DFT results

tetragonal BaRuSn<sub>3</sub> (No. 107)
functional: r2SCAN
interband ε2 (0.5 eV): 56
interband ε2 (0.75 eV): 33
interband ε2 (1 eV): 29
interband ε2 (1.25 eV): 38
interband ε2 (1.5 eV): 23
interband ε2 (2 eV): 13

trigonal HfTiCSb (No. 164)
functional: r2SCAN
interband ε2 (0.5 eV): 45
interband ε2 (0.75 eV): 37
interband ε2 (1 eV): 31
interband ε2 (1.25 eV): 29
interband ε2 (1.5 eV): 29
interband ε2 (2 eV): 17

tetragonal Sr<sub>8</sub>P<sub>5</sub>Se (No. 82)
functional: r2SCAN+rVV10
interband ε2 (3 eV): 9.8
interband ε2 (5 eV): 7.7

monoclinic Zr<sub>3</sub>InN (No. 12)
functional: r2SCAN
interband ε2 (3 eV): 14
interband ε2 (5 eV): 8.1

orthorhombic CaScZn<sub>10</sub> (No. 47)
functional: r2SCAN
interband ε2 (0.5 eV): 73
interband ε2 (0.75 eV): 36
interband ε2 (1 eV): 17
interband ε2 (1.25 eV): 15
interband ε2 (1.5 eV): 18
interband ε2 (2 eV): 23

tetragonal HfZrPd (No. 123)
functional: r2SCAN
interband ε2 (3 eV): 17
interband ε2 (5 eV): 11

LaY2S3 (P-3m1)
functional: r2SCAN
interband ε2 (0.5 eV): 29
interband ε2 (0.75 eV): 7.6
interband ε2 (1 eV): 3.5
interband ε2 (1.25 eV): 2.2
interband ε2 (1.5 eV): 1.8
interband ε2 (2 eV): 1.7

orthorhombic LaYRh<sub>2</sub>Ge<sub>4</sub> (No. 71)
functional: r2SCAN
interband ε2 (0.5 eV): 48
interband ε2 (0.75 eV): 36
interband ε2 (1 eV): 27
interband ε2 (1.25 eV): 21
interband ε2 (1.5 eV): 18
interband ε2 (2 eV): 14

tetragonal Ti<sub>2</sub>TaZn (No. 123)
functional: r2SCAN
interband ε2 (0.5 eV): 61
interband ε2 (0.75 eV): 71
interband ε2 (1 eV): 52
interband ε2 (1.25 eV): 38
interband ε2 (1.5 eV): 27
interband ε2 (2 eV): 20

orthorhombic PdCu<sub>6</sub>Zn<sub>2</sub> (No. 71)
functional: r2SCAN
interband ε2 (0.5 eV): 77
interband ε2 (0.75 eV): 36
interband ε2 (1 eV): 28
interband ε2 (1.25 eV): 18
interband ε2 (1.5 eV): 14
interband ε2 (2 eV): 10

rhombohedral MnSnS<sub>2</sub> (No. 166)
functional: r2SCAN
interband ε2 (3 eV): 7.1
interband ε2 (5 eV): 5.5

tetragonal Ti<sub>6</sub>Al<sub>2</sub>N (No. 139)
functional: r2SCAN
interband ε2 (0.5 eV): 80
interband ε2 (0.75 eV): 51
interband ε2 (1 eV): 30
interband ε2 (1.25 eV): 26
interband ε2 (1.5 eV): 21
interband ε2 (2 eV): 16